Relaxed structures from a DFT study of interstitial Co at the 90° Shockley partial in Ge (Fd-3m)

They can include metastable forms and reference structures, such as a clean host or a free molecule. Learned potentials proposed many of the starting structures, and made any amorphous part.

The defect in the dipole's cell (CoGe576, charge -1), relaxed in r2SCAN:
577
Lattice="19.6782 -19.7375 0.0104 21.9969 19.7375 -0.0297 0 0 16.0607" pbc="T T T"
Ge 20.513 -16.86 0.023
Ge 22.792 -16.025 0.018
Ge 15.746 -13.562 0.017
Ge 22.696 -13.569 0.012
Ge 18.062 -12.737 0.018
Ge 24.972 -12.707 0.006
Ge 11.011 -10.314 0.021
Ge 18.023 -10.271 0.012
Ge 24.934 -10.27 0.001
Ge 20.343 -9.452 0.007
Ge 20.367 -6.99 0.006
Ge 29.531 -6.273 0.002
Ge 8.612 -6.155 0.012
Ge 15.727 -6.162 0.003
Ge 22.689 -6.168 -0.001
Ge 29.546 -3.862 0
Ge 36.308 -3.773 -0.009
Ge 8.528 -3.677 0.002
Ge 15.828 -3.692 0.002
Ge 22.788 -3.708 -0.003
Ge 3.832 -2.885 0.026
Ge 18.198 -2.879 -0.001
Ge 18.512 -0.425 0.005
Ge 1.15 0.413 0.044
Ge 7.68 2.915 -0.003
Ge 21.155 2.866 -0.002
Ge 35.534 2.853 0.016
Ge 14.36 3.02 0.016
Ge 23.508 3.689 -0.002
Ge 37.844 3.71 0
Ge 16.661 3.771 0.001
Ge 30.67 6.027 0.017
Ge 16.72 6.209 0.003
Ge 23.615 6.151 -0.003
Ge 33.008 6.915 0
Ge 19.028 7.009 -0.004
Ge 25.962 6.952 0.002
Ge 25.987 9.424 -0.001
Ge 19.045 9.458 0
Ge 28.32 10.242 0.01
Ge 14.448 10.284 0.017
Ge 21.351 10.28 -0.006
Ge 14.41 12.726 0.043
Ge 21.313 12.738 -0.005
Ge 28.291 12.723 -0.002
Ge 16.706 13.525 -0.008
Ge 23.621 13.557 -0.007
Ge 23.525 16.018 -0.005
Ge 18.889 16.841 -0.004
Ge 31.771 -2.927 0.064
Ge 31.311 -0.496 0.123
Ge 3.511 -0.419 0.09
Ge 7.956 0.445 0.076
Ge 30.673 3.503 0.059
Ge 13.92 0.643 0.274
Ge 11.604 0.65 1.308
Ge 11.046 3.003 1.842
Ge 12.195 -6.09 1.946
Ge 12.231 -3.583 1.877
Ge 32.959 -0.021 1.869
Ge 24.31 0.392 1.94
Ge 8.723 7.074 1.937
Ge 17.06 -16.847 2.035
Ge 19.353 -16.016 2.033
Ge 19.242 -13.559 2.024
Ge 26.131 -13.526 1.999
Ge 14.529 -12.784 2.028
Ge 21.542 -12.737 2.018
Ge 14.512 -10.293 2.015
Ge 21.499 -10.281 2.013
Ge 28.38 -10.24 1.978
Ge 9.841 -9.452 2.028
Ge 16.847 -9.459 2.022
Ge 23.799 -9.451 2.011
Ge 30.698 -9.482 2
Ge 30.682 -7.06 2.003
Ge 16.874 -6.981 2.023
Ge 23.815 -7.004 2.008
Ge 9.844 -6.94 2.015
Ge 19.216 -6.169 2.017
Ge 26.118 -6.192 1.996
Ge 5.036 -3.698 2.039
Ge 19.319 -3.702 2.019
Ge 26.183 -3.748 1.995
Ge 28.49 -2.997 2.011
Ge 35.196 -3.017 2.03
Ge 21.665 -2.877 2.006
Ge 7.357 -2.834 2.047
Ge 14.673 -2.819 1.987
Ge 28.891 -0.585 1.979
Ge 35.251 -0.567 2.032
Ge 21.944 -0.421 1.992
Ge 17.484 0.425 2.035
Ge 39.397 0.426 2.009
Ge 24.666 2.843 1.993
Ge 4.274 2.884 2.02
Ge 17.719 2.883 2.012
Ge 34.209 3.547 2.022
Ge 27.075 3.607 1.985
Ge 20.043 3.704 2.007
Ge 6.518 3.768 1.983
Ge 13.275 3.9 1.996
Ge 27.141 6.094 1.994
Ge 34.196 6.061 2.006
Ge 20.148 6.162 2.003
Ge 13.301 6.306 2.006
Ge 29.506 6.888 2.028
Ge 15.607 7.049 2.008
Ge 22.47 6.988 2.001
Ge 29.514 9.399 2.011
Ge 15.604 9.48 2.016
Ge 22.501 9.45 2.003
Ge 17.901 10.287 2.005
Ge 24.825 10.268 2.002
Ge 17.861 12.731 2.007
Ge 24.796 12.737 2.003
Ge 20.15 13.558 2.004
Ge 27.118 13.569 2.005
Ge 20.051 16.01 2.003
Ge 22.334 16.844 2
Ge 22.038 19.309 2.01
Ge 32.945 -6.166 2.061
Ge 32.863 -3.703 2.108
Ge 15.173 -0.387 2.082
Ge 4.683 0.432 2.097
Ge 31.84 2.59 2.101
Ge 7.094 -0.36 2.202
Co 30.939 0.42 2.36
Ge 11.74 -0.359 3.609
Ge 11.128 -2.769 3.911
Ge 27.67 0.306 3.92
Ge 9.892 3.856 3.864
Ge 9.877 6.28 3.92
Ge 20.525 -16.852 4.042
Ge 22.802 -16.012 4.038
Ge 15.756 -13.564 4.034
Ge 22.698 -13.56 4.027
Ge 18.069 -12.739 4.032
Ge 24.985 -12.728 4.018
Ge 11.008 -10.32 4.03
Ge 18.029 -10.276 4.026
Ge 24.942 -10.283 4.013
Ge 20.346 -9.457 4.021
Ge 27.234 -9.459 3.995
Ge 13.335 -9.437 4.013
Ge 20.37 -6.998 4.019
Ge 27.233 -7.03 4.003
Ge 13.348 -6.931 3.988
Ge 29.545 -6.29 4.009
Ge 22.686 -6.171 4.015
Ge 8.682 -6.067 4.033
Ge 15.708 -6.134 4.028
Ge 29.565 -3.884 4.012
Ge 15.781 -3.651 4.035
Ge 22.784 -3.715 4.011
Ge 8.67 -3.543 4.027
Ge 3.803 -2.893 4.037
Ge 18.173 -2.864 4.028
Ge 25.101 -2.894 4.003
Ge 3.488 -0.427 4.044
Ge 25.337 -0.441 3.974
Ge 1.163 0.421 4.029
Ge 20.851 0.414 4.032
Ge 28.193 2.739 4.014
Ge 14.296 2.908 3.979
Ge 21.165 2.868 4.011
Ge 35.547 2.865 4.015
Ge 7.628 3.014 4.018
Ge 16.607 3.717 4.014
Ge 23.518 3.689 3.996
Ge 37.856 3.713 4.014
Ge 16.698 6.173 4.013
Ge 23.626 6.157 4.002
Ge 33.001 6.906 4.013
Ge 19.01 6.986 4.009
Ge 25.975 6.962 3.993
Ge 12.165 7.075 4.011
Ge 19.035 9.439 4.008
Ge 26.005 9.443 4.002
Ge 12.154 9.494 4.016
Ge 14.454 10.289 4.018
Ge 21.341 10.267 4.01
Ge 28.345 10.277 4.007
Ge 14.424 12.724 4.034
Ge 21.305 12.725 4.011
Ge 28.339 12.776 4.005
Ge 16.719 13.528 4.027
Ge 23.61 13.547 4.009
Ge 23.506 16.006 4.009
Ge 18.91 16.845 4.02
Ge 36.332 -3.77 4.055
Ge 18.484 -0.409 4.086
Ge 38.373 -0.42 4.055
Ge 14.034 0.445 4.062
Ge 36.065 0.436 4.071
Ge 30.666 3.461 4.102
Ge 30.66 6.008 4.051
Ge 31.754 -2.86 4.158
Ge 8.057 0.625 4.305
Ge 31.12 -0.449 4.518
Ge 10.365 0.64 5.346
Ge 28.911 -0.639 5.783
Ge 10.928 2.982 5.871
Ge 19.24 -13.563 6.044
Ge 26.129 -13.512 6.04
Ge 14.559 -12.742 6.036
Ge 21.541 -12.74 6.038
Ge 14.529 -10.265 6.019
Ge 21.496 -10.284 6.032
Ge 28.386 -10.256 5.996
Ge 9.837 -9.458 6.037
Ge 23.798 -9.458 6.021
Ge 30.686 -9.457 6.03
Ge 16.86 -9.448 6.03
Ge 9.842 -6.95 6.036
Ge 16.886 -6.979 6.025
Ge 23.811 -7.012 6.021
Ge 30.677 -7.036 6.035
Ge 19.225 -6.168 6.025
Ge 26.114 -6.204 6.011
Ge 12.188 -6.098 6.012
Ge 26.173 -3.771 6.011
Ge 5.017 -3.72 6.034
Ge 19.33 -3.706 6.023
Ge 12.216 -3.593 5.987
Ge 28.472 -3.014 5.997
Ge 21.674 -2.877 6.019
Ge 35.163 -2.917 6.032
Ge 7.318 -2.83 6.024
Ge 21.965 -0.424 6.027
Ge 34.9 -0.45 5.995
Ge 24.296 0.413 5.996
Ge 39.474 0.43 6.047
Ge 4.279 2.895 6.036
Ge 17.704 2.878 6.025
Ge 24.644 2.862 6.009
Ge 13.238 3.745 5.996
Ge 20.038 3.697 6.016
Ge 27.03 3.656 5.989
Ge 34.325 3.663 6.043
Ge 6.527 3.79 6.046
Ge 27.12 6.129 6.008
Ge 34.238 6.136 6.02
Ge 13.271 6.191 6.002
Ge 20.144 6.16 6.017
Ge 29.478 6.929 6.022
Ge 8.736 7.049 5.955
Ge 15.572 7.008 6.016
Ge 22.472 6.978 6.011
Ge 22.5 9.441 6.015
Ge 29.502 9.424 6.017
Ge 15.586 9.454 6.023
Ge 17.895 10.252 6.018
Ge 24.825 10.253 6.012
Ge 17.868 12.694 6.021
Ge 24.79 12.722 6.013
Ge 20.153 13.549 6.022
Ge 27.109 13.55 6.012
Ge 20.064 16.005 6.025
Ge 22.348 16.844 6.025
Ge 22.12 19.318 6.042
Ge 17.053 -16.856 6.061
Ge 19.348 -16.021 6.054
Ge 32.965 -6.227 6.059
Ge 32.923 -3.799 6.083
Ge 14.626 -2.817 6.068
Ge 6.811 -0.39 6.133
Ge 4.509 0.426 6.08
Ge 17.31 0.432 6.096
Ge 32.012 2.768 6.129
Ge 14.887 -0.348 6.203
Ge 32.572 0.339 6.336
Ge 10.232 -0.393 7.622
Ge 27.879 0.333 7.832
Ge 10.849 -2.807 7.918
Ge 9.894 3.841 7.912
Ge 22.706 -13.56 8.045
Ge 24.982 -12.693 8.039
Ge 11.007 -10.307 8.049
Ge 18.022 -10.272 8.043
Ge 24.95 -10.251 8.032
Ge 13.342 -9.46 8.028
Ge 20.343 -9.451 8.039
Ge 27.25 -9.432 8.005
Ge 13.373 -6.971 8.004
Ge 20.369 -6.989 8.037
Ge 27.265 -6.993 8.017
Ge 8.611 -6.154 8.041
Ge 15.725 -6.162 8.034
Ge 22.692 -6.165 8.03
Ge 29.572 -6.192 8.037
Ge 36.318 -3.789 8.016
Ge 8.527 -3.676 8.032
Ge 15.826 -3.691 8.034
Ge 22.792 -3.704 8.029
Ge 29.6 -3.749 8.036
Ge 18.196 -2.878 8.031
Ge 25.121 -2.88 8.014
Ge 18.513 -0.424 8.038
Ge 25.473 -0.432 7.952
Ge 38.345 -0.436 8.019
Ge 20.848 0.416 8.018
Ge 36.028 0.368 7.981
Ge 28.202 2.795 7.975
Ge 35.535 2.812 8.048
Ge 7.68 2.914 8.028
Ge 21.155 2.869 8.027
Ge 14.361 3.018 8.044
Ge 30.623 3.576 8.037
Ge 23.508 3.692 8.02
Ge 37.837 3.703 8.042
Ge 16.66 3.775 8.029
Ge 30.648 6.075 8.027
Ge 16.718 6.215 8.027
Ge 23.614 6.154 8.024
Ge 9.869 6.263 7.963
Ge 32.999 6.924 8.021
Ge 12.167 7.038 8.004
Ge 19.028 7.009 8.026
Ge 25.961 6.954 8.022
Ge 25.986 9.426 8.025
Ge 12.159 9.459 8.008
Ge 19.046 9.456 8.031
Ge 28.319 10.242 8.03
Ge 14.454 10.269 8.035
Ge 21.353 10.276 8.025
Ge 21.316 12.732 8.029
Ge 28.29 12.723 8.024
Ge 16.715 13.514 8.016
Ge 23.624 13.552 8.027
Ge 23.527 16.012 8.031
Ge 18.894 16.834 8.024
Ge 20.527 -16.857 8.064
Ge 22.803 -16.017 8.055
Ge 15.741 -13.568 8.05
Ge 18.059 -12.739 8.051
Ge 31.911 -2.977 8.146
Ge 3.834 -2.888 8.062
Ge 3.533 -0.42 8.14
Ge 1.185 0.417 8.11
Ge 7.955 0.444 8.107
Ge 14.423 12.703 8.056
Ge 13.92 0.641 8.304
Ge 32.48 -0.632 8.636
Ge 11.604 0.649 9.336
Ge 34.761 -0.625 9.804
Ge 12.229 -3.582 9.907
Ge 11.047 3.002 9.872
Ge 26.131 -13.529 10.031
Ge 21.542 -12.734 10.049
Ge 14.501 -10.305 10.044
Ge 21.503 -10.276 10.042
Ge 28.376 -10.25 10.008
Ge 30.689 -9.497 10.025
Ge 23.805 -9.441 10.041
Ge 30.676 -7.08 10.027
Ge 23.828 -6.989 10.036
Ge 9.842 -6.936 10.045
Ge 19.213 -6.171 10.046
Ge 26.136 -6.17 10.024
Ge 12.194 -6.088 9.976
Ge 19.317 -3.703 10.049
Ge 26.222 -3.716 10.023
Ge 35.208 -3.016 10.042
Ge 21.664 -2.877 10.035
Ge 28.534 -2.916 10.05
Ge 14.671 -2.818 10.018
Ge 21.952 -0.421 10.023
Ge 28.752 -0.45 9.955
Ge 24.323 0.401 9.973
Ge 39.372 0.412 10.048
Ge 17.72 2.888 10.041
Ge 24.657 2.853 10.02
Ge 34.17 3.517 10.035
Ge 27.056 3.629 10.014
Ge 20.045 3.705 10.038
Ge 6.52 3.766 10.015
Ge 13.276 3.897 10.025
Ge 34.161 6.04 10.026
Ge 27.131 6.112 10.024
Ge 20.148 6.163 10.035
Ge 13.302 6.302 10.035
Ge 15.608 7.047 10.038
Ge 22.472 6.986 10.034
Ge 8.721 7.066 9.966
Ge 22.501 9.448 10.036
Ge 29.506 9.415 10.039
Ge 15.605 9.477 10.046
Ge 17.901 10.286 10.038
Ge 24.827 10.262 10.034
Ge 17.857 12.729 10.04
Ge 24.798 12.731 10.037
Ge 20.148 13.554 10.036
Ge 27.12 13.563 10.037
Ge 20.045 16.005 10.035
Ge 22.328 16.84 10.034
Ge 17.057 -16.86 10.066
Ge 19.35 -16.019 10.065
Ge 19.241 -13.561 10.055
Ge 14.505 -12.803 10.054
Ge 16.838 -9.467 10.052
Ge 9.838 -9.446 10.057
Ge 16.87 -6.987 10.053
Ge 32.963 -6.285 10.107
Ge 32.946 -3.869 10.144
Ge 5.038 -3.703 10.073
Ge 7.358 -2.836 10.08
Ge 15.173 -0.386 10.113
Ge 4.697 0.431 10.14
Ge 17.483 0.429 10.066
Ge 31.697 2.761 10.111
Ge 4.279 2.881 10.055
Ge 29.491 6.914 10.053
Ge 22.025 19.304 10.051
Ge 7.103 -0.362 10.239
Ge 31.051 0.358 10.308
Ge 11.74 -0.359 11.639
Ge 11.128 -2.769 11.943
Ge 35.753 0.34 11.921
Ge 9.893 3.851 11.894
Ge 9.877 6.274 11.949
Ge 24.981 -12.731 12.047
Ge 24.938 -10.288 12.043
Ge 20.341 -9.463 12.049
Ge 27.228 -9.467 12.023
Ge 13.333 -9.436 12.042
Ge 20.37 -7.001 12.047
Ge 27.224 -7.04 12.031
Ge 13.347 -6.93 12.018
Ge 29.533 -6.308 12.028
Ge 22.688 -6.169 12.042
Ge 29.552 -3.903 12.036
Ge 22.789 -3.711 12.037
Ge 25.11 -2.887 12.027
Ge 25.349 -0.43 12.016
Ge 38.175 -0.439 11.999
Ge 27.677 0.352 11.987
Ge 35.489 2.816 12.021
Ge 14.296 2.91 12.011
Ge 21.168 2.868 12.044
Ge 7.63 3.01 12.049
Ge 16.607 3.719 12.046
Ge 23.522 3.689 12.035
Ge 37.812 3.677 12.027
Ge 16.698 6.176 12.046
Ge 23.627 6.156 12.037
Ge 32.999 6.914 12.043
Ge 19.01 6.988 12.042
Ge 25.977 6.958 12.037
Ge 12.165 7.067 12.039
Ge 19.033 9.441 12.043
Ge 26.006 9.44 12.039
Ge 12.153 9.483 12.041
Ge 21.34 10.267 12.043
Ge 28.345 10.274 12.046
Ge 21.302 12.725 12.044
Ge 28.34 12.774 12.041
Ge 23.608 13.544 12.041
Ge 23.503 16.002 12.039
Ge 18.888 16.845 12.043
Ge 20.524 -16.857 12.071
Ge 22.8 -16.015 12.068
Ge 15.73 -13.59 12.056
Ge 22.696 -13.564 12.056
Ge 18.05 -12.755 12.058
Ge 11.006 -10.314 12.059
Ge 18.021 -10.288 12.053
Ge 8.682 -6.068 12.066
Ge 15.708 -6.134 12.058
Ge 36.313 -3.765 12.082
Ge 15.78 -3.651 12.064
Ge 8.671 -3.545 12.059
Ge 31.782 -2.996 12.136
Ge 3.802 -2.897 12.068
Ge 18.172 -2.863 12.057
Ge 3.484 -0.431 12.077
Ge 18.486 -0.408 12.114
Ge 1.156 0.417 12.059
Ge 14.033 0.446 12.092
Ge 20.856 0.414 12.062
Ge 28.163 2.792 12.061
Ge 30.601 3.579 12.145
Ge 30.641 6.074 12.093
Ge 14.46 10.257 12.065
Ge 14.431 12.681 12.096
Ge 16.706 13.53 12.058
Ge 8.065 0.623 12.339
Ge 31.228 -0.631 12.557
Ge 10.37 0.64 13.38
Ge 28.959 -0.654 13.81
Ge 10.93 2.983 13.903
Ge 14.528 -10.268 14.047
Ge 28.381 -10.265 14.024
Ge 23.793 -9.461 14.05
Ge 23.807 -7.012 14.049
Ge 26.11 -6.203 14.038
Ge 12.189 -6.098 14.043
Ge 26.168 -3.764 14.039
Ge 19.331 -3.707 14.05
Ge 12.217 -3.594 14.017
Ge 28.476 -3.036 14.027
Ge 21.675 -2.878 14.046
Ge 34.84 -0.474 14.042
Ge 24.304 0.408 14.044
Ge 39.36 0.41 13.998
Ge 13.238 3.747 14.028
Ge 20.039 3.697 14.048
Ge 34.235 6.137 14.049
Ge 13.271 6.192 14.034
Ge 20.145 6.159 14.048
Ge 8.734 7.042 13.983
Ge 22.472 6.977 14.046
Ge 22.5 9.44 14.048
Ge 24.825 10.253 14.047
Ge 24.79 12.721 14.045
Ge 27.109 13.549 14.045
Ge 22.338 16.845 14.049
Ge 22.048 19.313 14.034
Ge 17.029 -16.863 14.07
Ge 19.331 -16.031 14.073
Ge 19.23 -13.571 14.069
Ge 26.126 -13.517 14.069
Ge 14.556 -12.746 14.062
Ge 21.533 -12.746 14.065
Ge 21.491 -10.288 14.06
Ge 9.839 -9.46 14.072
Ge 16.859 -9.45 14.058
Ge 30.683 -9.473 14.053
Ge 30.663 -7.058 14.057
Ge 9.843 -6.952 14.068
Ge 16.886 -6.981 14.053
Ge 19.225 -6.169 14.053
Ge 32.948 -6.24 14.102
Ge 32.886 -3.812 14.136
Ge 5.018 -3.721 14.064
Ge 35.127 -2.932 14.072
Ge 7.319 -2.831 14.054
Ge 14.627 -2.816 14.098
Ge 21.97 -0.425 14.057
Ge 4.511 0.425 14.105
Ge 17.31 0.432 14.124
Ge 31.983 2.806 14.112
Ge 4.278 2.893 14.064
Ge 17.705 2.878 14.056
Ge 24.646 2.858 14.053
Ge 27.032 3.646 14.069
Ge 34.311 3.663 14.054
Ge 6.526 3.787 14.075
Ge 27.122 6.122 14.056
Ge 29.478 6.928 14.089
Ge 15.574 7.003 14.057
Ge 15.587 9.447 14.072
Ge 29.502 9.423 14.064
Ge 17.891 10.258 14.052
Ge 17.859 12.703 14.053
Ge 20.144 13.556 14.05
Ge 20.052 16.014 14.05
Ge 6.812 -0.391 14.163
Ge 14.887 -0.347 14.233
Ge 32.55 0.391 14.281
Ge 10.233 -0.393 15.655
Ge 10.85 -2.808 15.949
Ge 27.932 0.268 15.935
Ge 9.894 3.843 15.943
Ge 27.23 -9.461 16.032
Ge 13.375 -6.972 16.033
Ge 27.226 -7.032 16.046
Ge 25.11 -2.879 16.045
Ge 25.491 -0.437 15.997
Ge 38.339 -0.426 16.041
Ge 20.846 0.414 16.046
Ge 36.023 0.411 15.985
Ge 28.239 2.744 16.03
Ge 9.868 6.266 15.994
Ge 12.166 7.043 16.036
Ge 12.156 9.465 16.041
Ge 13.345 -9.462 16.058
